When one adsorbed rhodium atom at a step with a triangular microfacet (B type) on the (111) surface of palladium is calculated with PBEsol (remark: the same calculation in r2SCAN+rVV10 missed its lab check on barriers; the adatom is metastable, as it's lower once it enters or rearranges the surface), the hopping activation energy on the upper side of the step, on the terrace is 0.093 eV, the step-edge diffusion barrier (hopping along the step's foot) is 0.512 eV, the barrier for adatom descent by rolling over the step edge, from the upper-edge site is 0.773 eV, the Ehrlich–Schwoebel barrier for hopping (step-descent saddle energy minus terrace saddle energy) is 0.667 eV, the energy barrier for an adatom at the upper step edge to descend by exchange with a step-edge atom is 0.077 eV and the ΔEES for the exchange mechanism, ETS(descent) − ETS(terrace) is -0.030 eV.